Simulation summary

Mg4IrPdGe2 [P-6m2] by r2SCAN (remark: metallic, and in good metals electrons carry most of the heat) -> electronic thermal conductivity by Wiedemann Franz at 300 K 74 W/(m K), bulk over shear modulus 1.66, longitudinal sound speed 5.25 km/s, transverse sound speed 3.03 km/s, mean sound speed 3.36 km/s, Debye temperature 386 K, minimum lattice thermal conductivity 0.93 W/(m K)
SnInNi3Se2 [R-3m] by r2SCAN (remark: metallic, and in good metals electrons carry most of the heat) -> electronic thermal conductivity by Wiedemann Franz at 300 K 23 W/(m K), bulk over shear modulus 2.17, longitudinal sound speed 4.10 km/s, transverse sound speed 2.19 km/s, mean sound speed 2.45 km/s, Debye temperature 283 K, minimum lattice thermal conductivity 0.71 W/(m K)
GaNbTiC [P6_3mc] by r2SCAN (remark: metallic, and in good metals electrons carry most of the heat) -> electronic thermal conductivity by Wiedemann Franz at 300 K 32 W/(m K), bulk over shear modulus 1.49, longitudinal sound speed 7.04 km/s, transverse sound speed 4.19 km/s, mean sound speed 4.64 km/s, Debye temperature 573 K, minimum lattice thermal conductivity 1.5 W/(m K)
GaIr2Ca2Si [P4mm] by r2SCAN (remark: metallic, and in good metals electrons carry most of the heat) -> electronic thermal conductivity by Wiedemann Franz at 300 K 21 W/(m K), bulk over shear modulus 1.46, longitudinal sound speed 4.38 km/s, transverse sound speed 2.62 km/s, mean sound speed 2.90 km/s, Debye temperature 316 K, minimum lattice thermal conductivity 0.72 W/(m K)